First-principles data

Formula; Space group; System; Functional; Result
TiAu4; I4/m, no. 87; +2.4% (110) biaxial strain, out-of-plane dimension fixed; PET-OMAD-S (machine-learned potential); lowest optical phonon frequency at Γ (imaginary shown as negative) 61.64 cm⁻¹
ordered Cd0.5Hg0.25Zn0.25Te0.25Se0.5S0.25; Pm, no. 6; -; BEEF-vdW; θD from elastic constants 175.6 K
LiAgAl2; P4/mmm, no. 123; -; r2SCAN; "theoretical density 4.483 g/cm³; avg. NN distance rNN 2.714 Å; lattice parameter along the a axis 3.251 Å; cell length c 5.914 Å; average distance from the Li site to its 8 nearest neighbors 2.695 Å"
NiTaP2; P63/mmc, no. 194; -; PBEsol; electrical resistivity at 300 K 14.8 micro-ohm cm
MoZn5; Cmmm, no. 65; -; BLYP; calculated Eg 0.00 eV
NaBO2; Cmc21, no. 36; -1.5% strain applied along the [010] axis; HSE06; calculated Eg 5.85 eV
C; R-3m, no. 166; under +1.2% shear between [1-100] and [0001]; LDA; "strain energy -0.041 meV/atom; shearing stress (τ) -0.065 GPa"
GeC; P42/mnm, no. 136; -; r2SCAN; ΔE (vs. R3m phase) 103.9 meV/atom
ordered Cd0.75Hg0.25S0.5Te0.5; P3m1, no. 156; -; PBEsol; "polycrystalline shear modulus in the Voigt-Reuss-Hill approximation 14.07 GPa; aggregate Young's modulus Y (VRH) 38.45 GPa; C11 67.72 GPa; C12 40.19 GPa; C13 34.27 GPa; C33 80.52 GPa"
Be2SnGeP2As2; C2; -; HSE06; calculated minimum direct band gap 1.605 eV
scheelite-type LuVO4; -; -1% biaxial strain parallel to (110); PBEsol; "strain energy 1.552 meV/atom; half-trace of the in-plane stress tensor (compression negative) -2.187 GPa"
Mg2SiO4; Fd-3m; +3% biaxial strain in the (110) plane; r²SCAN+D4; "strain energy 20.81 meV/atom; half-trace of the in-plane stress tensor (compression negative) 11.46 GPa"
Al2Se2Te; I41md; -3% uniaxial strain along [100]; PBEsol; volume 27.4 Å^3/atom
K2HSeI; P21/m, no. 11; -; r2SCAN; static k value 5.4
ordered PbBe2S1.5Se1.5; P3m1, no. 156; -; HSE06; density of states within about 0.4 eV of the Fermi energy 0.146 states/eV per atom
NaInS2; R3m, no. 160; -; PBEsol; bulk modulus B0 51 GPa